| compound | system | functional | remark | standard Gibbs energy change at 25 °C [kJ/mol] |
|---|---|---|---|---|
| aqueous conversion of [Sn(C2H6O7P2)(H2O)3] (roughly square pyramidal, singlet, ligand bound by 2 phosphoryl O, protonated at alcohol O and phosphoryl O ×2) to [Sn(C2H6O7P2)(H2O)] (seesaw, singlet, ligand bound by 1 alcohol OH and 2 phosphoryl O, protonated at coordinated alcohol O and phosphoryl O ×2) | balanced by liquid water; ligand, in any protonation state: 1-hydroxyethane-1,1-diphosphonate | LC-ωPBE-D3(BJ)/SMD//B3LYP-D4 with no outer waters | not checked against measurements | -14.6 |
| the aqueous conversion of [SrF(OH)(H2O)6] (distorted dodecahedral, singlet) to [SrF(OH)(H2O)5] (capped trigonal prismatic, singlet) | balanced by liquid water | r²SCAN-D4/SMD//B3LYP-D4 with no outer waters | not checked against measurements | 5.4 |